DFT results

| Compound | Symmetry | Theory | Formation energy [eV/atom] |
|---|---|---|---|
| Ba2CaScTi2O9 | P-3m1 | GGA-PBEsol | -3.11 |
| PdSn3P4 | I-42m | GGA-PBEsol | -0.10 |